First-principles data

formula & system & method & remark & barrier to hop into a neighbouring Ti vacancy [eV] \\
\hline
Na substituted at the Ti position in non-crystalline Ti35Al15N50 & mean over sites & RPBE on r2SCAN geometries & not checked against measurements; a learned potential made the glass; only 1 site gave a value; sites were chosen for an easy hop of the host's atom & 0.15 \\